Within DFT (r2SCAN), the (001) surface plane of Pd₂AsSe (No. 14) (film thickness 5.7 Å) is found to have a surface energy of 0.78 J/m2.
The (110) surface plane of D03 Fe₃Ge (film thickness 8.0 Å) was studied in DFT (r2SCAN), where its surface energy equals 1.70 J/m2.
Within DFT-PBEsol, the (010) surface plane of MgCd₂STe₂ (No. 44) (film thickness 19.9 Å) is found to have a surface energy of 0.27 J/m2.
The (110) surface plane of MoMnFeGa (No. 216) (film thickness 6.1 Å) was studied in DFT-PBEsol, where its surface energy equals 2.51 J/m2.
The (110) surface of Ru4RhPt3 (P4mm) (3.8 Å film) was studied in DFT-PBEsol, where its surface energy equals 2.82 J/m2.
The (010) surface plane of ScTa₂Ru (No. 71) (film thickness 6.7 Å) was studied in HISS (remark: doubtful: it includes the strain energy of another functional's geometry), where its surface energy equals 2.50 J/m2.
Within DFT (r2SCAN), the (110) surface plane of ZrTaIr₂ (No. 123) (film thickness 4.2 Å) is found to have a surface energy of 2.25 J/m2.
The (100) surface plane of Nb₈In (No. 139) (film thickness 14.7 Å) was studied in hybrid DFT (HSE06) (remark: doubtful: it includes the strain energy of another functional's geometry), where its surface energy equals 2.66 J/m2.
The (112̄0) surface plane of LuPtP (No. 187) (film thickness 8.1 Å) was studied in HSE12s+SOC (remark: doubtful: it includes the strain energy of another functional's geometry), where its surface energy equals 1.53 J/m2.
Within DFT (r2SCAN), the (110) surface of La5Au (P4/mmm) (10.5 Å film) is found to have a surface energy of 0.74 J/m2.
The (11-20) surface of Ti4GaC2S (P-6m2) (4.7 Å film) was studied in r2SCAN+D3(BJ)-ATM, where its surface energy equals 2.65 J/m2.
Within DFT (r2SCAN), the (001) surface plane of BaMgAg (No. 62) (film thickness 9.0 Å) is found to have a surface energy of 0.54 J/m2.
Within WC, the (001) surface plane of TlCdBr₃ (No. 62) (film thickness 15.2 Å) (remark: doubtful: it includes the strain energy of another functional's geometry) is found to have a surface energy of 0.12 J/m2.
Within MEAM (force field), the (110) surface plane of Co₂Pt₃ (No. 139) (film thickness 5.7 Å) is found to have a surface energy of 2.34 J/m2.
Within PET-OMat-S (machine-learned potential), the (101) surface of La3Cr2N6 (I4/mmm) (3.7 Å film) is found to have a surface energy of 0.92 J/m2.
The (101̄1) surface plane of Mn₃Ge₂ (No. 166) (film thickness 16.8 Å) was studied in PET-OMat-S (machine-learned potential), where its surface energy equals 1.47 J/m2.
Within TM, the (100) surface plane of ordered Mg₀.₄Cd₀.₆Te (No. 5) (film thickness 20.4 Å) (remark: doubtful: it includes the strain energy of another functional's geometry) is found to have a surface energy of 0.57 J/m2.
Within MS-PBEl, the (001) surface plane of Ti₄CSb₂ (No. 139) (film thickness 21.0 Å) (remark: doubtful: it includes the strain energy of another functional's geometry) is found to have a surface energy of 0.71 J/m2.
Within DFT (r2SCAN), the (112̄0) surface plane of MgZrO₃ (magnesium zirconium trioxide) (No. 148) (film thickness 10.7 Å) is found to have a surface energy of 1.68 J/m2.
Within DFT (r2SCAN), the (110) surface plane of Rb₂VF₂Cl₄ (No. 12) (film thickness 22.4 Å) is found to have a surface energy of 0.09 J/m2.
The (100) surface of Ta2Ru5As (Pbam) (13.5 Å film) was studied in r2SCAN+D3(BJ)-ATM, where its surface energy equals 2.98 J/m2.
The (100) surface plane of TiNi₅Cu₂ (No. 139) (film thickness 9.0 Å) was studied in DFT (LDA) (remark: doubtful: it includes the strain energy of another functional's geometry), where its surface energy equals 2.94 J/m2.
Within DFT-PBEsol, the (11-20) surface of VWTaC3 (P3m1) (9.2 Å film) is found to have a surface energy of 3.04 J/m2.
The (11-20) surface of Fe2PtNi (R-3m) (3.9 Å film) was studied in DFT (r2SCAN), where its surface energy equals 2.05 J/m2.